According to r2SCAN+U+rVV10, Tl2MnBr4 (P2_1/m) has a m_e* (DOS) of 0.92 m_0, an effective density of states at the conduction band edge at room temperature of 2.2e+19 per cm³, an energy distance to the next-lowest conduction band with the same spin orientation of 0.11 eV, an effective mass of holes of 2.2 m_0, a valence-band density-of-states effective mass of 5.9 m_0 and an effective density of states in the valence band at room temperature of 3.6e+20 per cm³.

At the DFT (r2SCAN) level, Cs3Ag2CdF9 (P-3m1) shows a m_e* (DOS) of 2.4 m_0, an effective density of states at the conduction band edge at room temperature of 9.5e+19 per cm³, an energy distance to the next-lowest conduction band with the same spin orientation of 0.00 eV, an effective mass of holes of 0.99 m_0, a valence-band density-of-states effective mass of 1.6 m_0 and an effective density of states in the valence band at room temperature of 5.3e+19 per cm³.

At the r2SCAN+U level, Li3Ni2(CO3)4 (P1) shows a m_e* (DOS) of 21 m_0, an effective density of states at the conduction band edge at room temperature of 2.4e+21 per cm³, an energy distance to the next-lowest conduction band with the same spin orientation of 1.96 eV, an effective mass of holes of 47 m_0, a valence-band density-of-states effective mass of 15 m_0 and an effective density of states in the valence band at room temperature of 1.5e+21 per cm³.

At the r2SCAN+rVV10 level, LiMnPaSe4 (Imma) shows a m_e* (DOS) of 8.5 m_0, an effective density of states at the conduction band edge at room temperature of 6.2e+20 per cm³, an energy distance to the next-lowest conduction band with the same spin orientation of 0.00 eV, an effective mass of holes of 1.3 m_0, a valence-band density-of-states effective mass of 2.3 m_0 and an effective density of states in the valence band at room temperature of 8.6e+19 per cm³.

At the DFT (r2SCAN) level, CsErP4O12 (P2_1/c) shows a m_e* (DOS) of 0.51 m_0, an effective density of states at the conduction band edge at room temperature of 9.2e+18 per cm³, an energy of the next conduction band above the lowest one of 0.60 eV, an effective mass of holes of 29 m_0, a valence-band density-of-states effective mass of 14 m_0 and an effective density of states in the valence band at room temperature of 1.3e+21 per cm³.

At the r2SCAN+rVV10 level, Na2LiCaCl5 (Cmc2_1) shows a m_e* (DOS) of 0.45 m_0, an effective density of states at the conduction band edge at room temperature of 7.5e+18 per cm³, an energy of the next conduction band above the lowest one of 0.19 eV, an effective mass of holes of 2.7 m_0, a valence-band density-of-states effective mass of 2.5 m_0 and an effective density of states in the valence band at room temperature of 1e+20 per cm³.

At the DFT (r2SCAN) level, Na4(AsO4)(OH) (Pnma) shows a m_e* (DOS) of 0.47 m_0, an effective density of states at the conduction band edge at room temperature of 8.2e+18 per cm³, an energy of the next conduction band above the lowest one of 1.83 eV, an effective mass of holes of 26 m_0, a valence-band density-of-states effective mass of 26 m_0 and an effective density of states in the valence band at room temperature of 3.2e+21 per cm³.

At the r2SCAN+rVV10 level, CrO2Cl2 (P2_1) shows a m_e* (DOS) of 8.1 m_0, an effective density of states at the conduction band edge at room temperature of 5.8e+20 per cm³, an energy of the next conduction band above the lowest one of 0.00 eV, an effective mass of holes of 8.8 m_0, a valence-band density-of-states effective mass of 15 m_0 and an effective density of states in the valence band at room temperature of 1.5e+21 per cm³.

According to r2SCAN+U+rVV10, KNaFeBr4 (P21) has a m_e* (DOS) of 24 m_0, an effective density of states at the conduction band edge at room temperature of 2.9e+21 per cm³, an energy distance to the next-lowest conduction band with the same spin orientation of 0.00 eV, an effective mass of holes of 23 m_0, a valence-band density-of-states effective mass of 16 m_0 and an effective density of states in the valence band at room temperature of 1.6e+21 per cm³.

Measurements on ZnS (phase not stated) find a hole mass of 0.59 m_e. At the DFT (r2SCAN) level, ZnS (P3m1) shows a m_e* (DOS) of 0.20 m_0, an effective density of states at the conduction band edge at room temperature of 2.3e+18 per cm³, an energy of the next conduction band above the lowest one of 0.01 eV, an effective mass of holes of 1.2 m_0, a valence-band density-of-states effective mass of 1.8 m_0 and an effective density of states in the valence band at room temperature of 6.1e+19 per cm³.

According to r2SCAN+rVV10, Sb3AsS6 (Pmc2_1) has a m_e* (DOS) of 0.68 m_0, an effective density of states at the conduction band edge at room temperature of 1.4e+19 per cm³, an energy of the next conduction band above the lowest one of 0.12 eV, an effective mass of holes of 1.7 m_0, a valence-band density-of-states effective mass of 3.4 m_0 and an effective density of states in the valence band at room temperature of 1.5e+20 per cm³.

According to DFT (r2SCAN), SrTaF6 (R-3m) has a m_e* (DOS) of 11 m_0, an effective density of states at the conduction band edge at room temperature of 9.4e+20 per cm³, an energy distance to the next-lowest conduction band with the same spin orientation of 0.00 eV, an effective mass of holes of 33 m_0, a valence-band density-of-states effective mass of 21 m_0 and an effective density of states in the valence band at room temperature of 2.3e+21 per cm³.

At the r2SCAN+rVV10 level, Fr2Tl3Br5 (C2/m) shows a m_e* (DOS) of 1.6 m_0, an effective density of states at the conduction band edge at room temperature of 5.1e+19 per cm³, an energy of the next conduction band above the lowest one of 0.34 eV, an effective mass of holes of 2.5 m_0, a valence-band density-of-states effective mass of 4.9 m_0 and an effective density of states in the valence band at room temperature of 2.7e+20 per cm³.

At the r2SCAN+rVV10 level, C10H10O6 (P-1) shows a m_e* (DOS) of 4.1 m_0, an effective density of states at the conduction band edge at room temperature of 2.1e+20 per cm³, an energy of the next conduction band above the lowest one of 0.28 eV, an effective mass of holes of 12 m_0, a valence-band density-of-states effective mass of 11 m_0 and an effective density of states in the valence band at room temperature of 9.1e+20 per cm³.

According to r2SCAN+rVV10, HgReO4Cl (C2/m) has a m_e* (DOS) of 5.8 m_0, an effective density of states at the conduction band edge at room temperature of 3.5e+20 per cm³, an energy of the next conduction band above the lowest one of 0.48 eV, an effective mass of holes of 3.4 m_0, a valence-band density-of-states effective mass of 9.6 m_0 and an effective density of states in the valence band at room temperature of 7.4e+20 per cm³.

At the r2SCAN+U level, Mg5Ti13O30 (Cm) shows a m_e* (DOS) of 4.8 m_0, an effective density of states at the conduction band edge at room temperature of 2.7e+20 per cm³, an energy distance to the next-lowest conduction band with the same spin orientation of 0.04 eV, a separation between E_c↑ and E_c↓ of 0.04 eV, an effective mass of holes of 14 m_0 and a valence-band density-of-states effective mass of 6.3 m_0.

At the DFT (r2SCAN) level, La2AlRhO6 (Fm-3m) shows a m_e* (DOS) of 1.7 m_0, an effective density of states at the conduction band edge at room temperature of 5.3e+19 per cm³, an energy of the next conduction band above the lowest one of 1.03 eV, an effective mass of holes of 2.1 m_0, a valence-band density-of-states effective mass of 11 m_0 and an effective density of states in the valence band at room temperature of 9.1e+20 per cm³.

According to r2SCAN+rVV10, KBa3US6 (R-3c) has a m_e* (DOS) of 9.0 m_0, an effective density of states at the conduction band edge at room temperature of 6.8e+20 per cm³, an energy distance to the next-lowest conduction band with the same spin orientation of 0.00 eV, a valence-band density-of-states effective mass of 25 m_0, an effective density of states in the valence band at room temperature of 3.1e+21 per cm³ and a VB1–VB2 splitting in the spin channel of the VBM of 0.48 eV.

At the r2SCAN+rVV10 level, Cs2RuBr6 (I4/mmm) shows a m_e* (DOS) of 12 m_0, an effective density of states at the conduction band edge at room temperature of 1e+21 per cm³, an energy distance to the next-lowest conduction band with the same spin orientation of 0.00 eV, an effective mass of holes of 3.3 m_0, a valence-band density-of-states effective mass of 4.0 m_0 and an effective density of states in the valence band at room temperature of 2e+20 per cm³.

According to r2SCAN+U+rVV10, K3Na3CoBr8 (R-3m) has a m_e* (DOS) of 16 m_0, an effective density of states at the conduction band edge at room temperature of 1.6e+21 per cm³, an energy distance to the next-lowest conduction band with the same spin orientation of 0.38 eV, an effective mass of holes of 4.9 m_0, a valence-band density-of-states effective mass of 4.9 m_0 and an effective density of states in the valence band at room temperature of 2.7e+20 per cm³.

According to DFT (r2SCAN), Ti3Au4Sn4 (I-42m) has a m_e* (DOS) of 1.8 m_0, an effective density of states at the conduction band edge at room temperature of 6e+19 per cm³, an energy of the next conduction band above the lowest one of 0.00 eV, an effective mass of holes of 0.81 m_0, a valence-band density-of-states effective mass of 2.2 m_0 and an effective density of states in the valence band at room temperature of 8.2e+19 per cm³.

At the r2SCAN+U level, Na3Cr4F12 (R-3) shows a m_e* (DOS) of 4.8 m_0, an effective density of states at the conduction band edge at room temperature of 2.7e+20 per cm³, an energy distance to the next-lowest conduction band with the same spin orientation of 0.00 eV, a separation between E_c↑ and E_c↓ of 1.42 eV, an effective mass of holes of 3.9 m_0 and a valence-band density-of-states effective mass of 5.2 m_0.

According to r2SCAN+rVV10, InSeS (P21/c) has a m_e* (DOS) of 1.0 m_0, an effective density of states at the conduction band edge at room temperature of 2.7e+19 per cm³, an energy of the next conduction band above the lowest one of 0.45 eV, an effective mass of holes of 1.1 m_0, a valence-band density-of-states effective mass of 2.4 m_0 and an effective density of states in the valence band at room temperature of 9.1e+19 per cm³.

According to r2SCAN+rVV10, C4H4N4O2Zn (P2_1/c) has a m_e* (DOS) of 9.1 m_0, an effective density of states at the conduction band edge at room temperature of 6.9e+20 per cm³, an energy of the next conduction band above the lowest one of 0.00 eV, an effective mass of holes of 3.3 m_0, a valence-band density-of-states effective mass of 3.7 m_0 and an effective density of states in the valence band at room temperature of 1.8e+20 per cm³.